First-principles data

At the DD-PBE0 on HSE06 geometries level, a H–N defect pair (H_i–N_O) in monoclinic O2Zr [P2_1/c] (charge -1, spin 1/2, on the O site with 3 Zr at a mean 2.09 Å, about C1 symmetry, nucleus: Zr with 7 O at 2.03 to 2.30 Å, 3.97 Å from the atom with the most spin) (remark: not checked against measurements; this charge is never the stable one) shows a CQ(⁹¹Zr) of -28.5 MHz. According to PBEsol on HSE06 geometries, a zirconium–oxygen divacancy (Vac_Zr–Vac_O) in ordered Hf0.5Zr0.5O2 [Pc] (polar orthorhombic phase, Hf and Zr in alternate (001) planes, charge -3, spin 1/2, on the O site with 1 Hf and 2 Zr at a mean 2.11 Å, about C1 symmetry, nucleus: Zr with 6 O at 2.00 to 2.28 Å, with the most spin) has a CQ(⁹¹Zr) of -37.1 MHz and a N↑ − N↓ in the atom's Voronoi cell of 0.277 electrons. According to hybrid DFT (HSE06), a vacancy of Si in ZrSiO4 [I41/amd] (charge -3, spin 1/2, about Cs symmetry, nucleus: Zr with 8 O at 1.98 to 2.41 Å, 2.15 Å from the atom with the most spin) (remark: this charge is never the stable one) has a CQ(⁹¹Zr) of 17.0 MHz, a quadrupolar asymmetry parameter ηQ of 0.30, a N↑ − N↓ in the atom's Voronoi cell of -0.006 electrons, a site-projected net spin of p character (PAW sphere) of 0.001 electrons and a d-projected spin magnetization within the atom's PAW sphere of -0.007 electrons.